Calculated properties

Formula & Symmetry & Case & Functional & Remark & Nominal tensile strain at the stress maximum [%] \\
\hline
ZrO$_{2}$ & Pca2$_{1}$ & polar orthorhombic phase (b < c < a), tension in the [010] direction, other stresses zero & RPBE & not checked against measurements; the crystal gives way abruptly & 10.6 \\